{"compound": "Rb2PbCd2Te4", "space_group": "C2/m", "method": "r2SCAN", "frequency of the lowest Γ-point optical mode (negative values denote imaginary frequencies) [1/cm]": 30.12}
{"compound": "ordered In0.5Ga0.5AlO3", "space_group": "R-3, #148", "system": "uniaxial strain ∥ [0001]: -0.5%", "method": "PBEsol", "frequency of the lowest Γ-point optical mode (negative values denote imaginary frequencies) [1/cm]": 120.4, "mean phonon thermal conductivity κph at a temperature of 300 K [W/mK]": 9.240, "in-plane (⊥ c) lattice thermal conductivity at 300 K [W/mK]": 10.24, "phonon thermal conductivity along the c-axis at 300 K [W/mK]": 7.244, "lattice thermal conductivity (κxx + κyy + κzz)/3 at 300 K with one isotope per element [W/mK]": 9.259}
{"compound": "Sc2PbZrO6", "space_group": "R3, #146", "method": "HSE06", "frequency of the lowest Γ-point optical mode (negative values denote imaginary frequencies) [1/cm]": 82.75}
{"compound": "Hf2ZnN", "space_group": "P63/mmc, #194", "method": "PET-OMat-S (machine-learned potential)", "frequency of the lowest Γ-point optical mode (negative values denote imaginary frequencies) [1/cm]": 39.32}
{"compound": "PbRuF6", "space_group": "R-3, #148", "system": "using the PbMnF6 cell parameters", "method": "PBEsol", "frequency of the lowest Γ-point optical mode (negative values denote imaginary frequencies) [1/cm]": 88.28}
{"compound": "ordered Si0.5Ge0.5", "space_group": "P3m1, #156", "method": "r2SCAN", "frequency of the lowest Γ-point optical mode (negative values denote imaginary frequencies) [1/cm]": 61.82}
{"compound": "Cs2RbPF6", "space_group": "Fm-3m, #225", "method": "HSE12s+SOC", "frequency of the lowest Γ-point optical mode (negative values denote imaginary frequencies) [1/cm]": -267.2}
{"compound": "MoRu2Si", "space_group": "P4/mmm, #123", "method": "PET-MAD-S 1.6 (machine-learned potential)", "frequency of the lowest Γ-point optical mode (negative values denote imaginary frequencies) [1/cm]": 130.9}
{"compound": "beta-Y2Si2O7", "system": "biaxial ε∥ = +0.75%, (100) plane", "method": "r2SCAN", "frequency of the lowest Γ-point optical mode (negative values denote imaginary frequencies) [1/cm]": 112.2, "relative permittivity εr (electronic contribution, averaged over directions)": 3.051, "orientationally averaged refractive index in the long-wavelength limit": 1.747, "lab value": "unstrained Y2Si2O7 (phase not stated): refractive index = 1.738 (at 589 nm, middle principal value)"}
{"compound": "K2HgSiS3Se", "space_group": "Cm, #8", "method": "HSE06", "frequency of the lowest Γ-point optical mode (negative values denote imaginary frequencies) [1/cm]": 45.91}
{"compound": "Nb7Pt", "space_group": "I4/mmm, #139", "system": "using the V7Pt cell parameters", "method": "MACE-MPA-0 (machine-learned potential)", "frequency of the lowest Γ-point optical mode (negative values denote imaginary frequencies) [1/cm]": 158.2}
{"compound": "Ni2GeO4", "space_group": "Fd-3m", "system": "at 4 GPa", "method": "rigid-ion Morse (force field)", "frequency of the lowest Γ-point optical mode (negative values denote imaginary frequencies) [1/cm]": 168.6}